Simulation summary

| Crystal | Symmetry | Functional | Result |
|---|---|---|---|
| (221) Y₆Al₂CH surface | Fm3̄m | r2SCAN | surface energy γ 1.10 J/m² |
| RbTlAl₂O₄ | Pbca | HSE06 | computed min. direct gap 4.15 eV |
| GaAlO₃ | R3̄ | G₀W₀@r2SCAN | N_v*K* (holes, G_0W_0) 5.7; minimum directional hole effective mass (G₀W₀) 1.62 m_0; maximum directional hole effective mass (G₀W₀) 2.11 m_0; assured Fermi surface complexity factor for holes from G0W0 5.7; assured DOS mass m_d* for holes from G₀W₀ 6.14 m_0 |
| Tl2RuO4 | Pnma | r2SCAN | cell volume per atom 19.2 Å3/atom |